## polar orthorhombic (Pca21) ZrO2 with Sr on 3.12% of the cation sites and compensating vacancies on 1.56% of the O sites, (111) film, -3% biaxial strain, one Zr31SrO63 SQS
r2SCAN+rVV10 results
mean qB(Sr): 1.58 e
mean qB(Zr): 2.68 e
mean qB(O): -1.34 e